Simulation summary

| formula | symmetry | system | method | result |
|---|---|---|---|---|
| AsTeS2 | P1, no. 1 | - | r2SCAN+rVV10 | theoretical lowest direct bandgap 1.15 eV |
| Mn2FeN3(100) surface | C2/c, no. 15 | - | DFT (r2SCAN) | WF 4.27 eV |
| Mg2SeS | Pnma | gap: HSE06, wavelength: 589, thickness: 500 | an independent-particle absorption spectrum (r2SCAN, shifted to HSE06's gap) | theoretical optical absorption edge minus bandgap 0.12 eV; index of refraction at 589 nm 2.11; birefringence value (Δn) at λ = 589 nm 0.022 |
| CuTe | R3m | (0001) surface | RPBE | energy of adsorption of CO (GGA-RPBE) -0.01 eV; energy of adsorption of COOH (GGA-RPBE) 0.18 eV; RPBE adsorption energy difference (CO minus COOH) -0.19 eV |
| LiCa2Cl5 | P-1 | - | r2SCAN+rVV10 | formation enthalpy -2.60 eV atom⁻¹ |
| CsHf4O7N | C2/c, no. 15 | - | hybrid DFT (HSE06) | theoretical lowest direct bandgap 5.31 eV |
| Lu15In4HfN20 | R3m | (01-15) surface | DFT (r2SCAN) | surface formation energy 1.25 J/m2 |
| B14As3P11 | C2 | - | r2SCAN+rVV10 | bulk modulus K 165 GPa |
| Mo3Ge2Si4(011) surface | Immm, no. 71 | - | DFT (r2SCAN) | surface formation energy 1.98 J/m2 |
| AlTaO4(110) surface | P-421m, no. 113 | - | DFT (r2SCAN) | r2SCAN E_ads(CH4, molecular) -0.36 eV |
| Ni2GaSi3 | Pn-3m, no. 224 | - | DFT (r2SCAN) | volumetric mass density 5.65 g/cm³; energy above the lowest-energy combination of other phases 10 meV/atom; cohesive energy 4.72 eV atom⁻¹; density of states at the Fermi level 0.17 per eV per atom |
| BaLa5AlSnN2 | P4/mmm, no. 123 | - | DFT (r2SCAN) | volume per atom 27.6 Å³ per atom |